reaction of adsorbed HCOOH with adsorbed Cl to give adsorbed HCOO and adsorbed HCl on Mo(321) pre-covered with 7.2 Cl atoms per nm², 1.11 nm² cell
functional: RPBE//rev-vdW-DF2
remark: the barrier may be too high, as the path starts above the reactants' lowest state; the layer rearranges into a higher form than its reference, and a lower one may exist
reverse activation barrier from the separately adsorbed products: 0.98 eV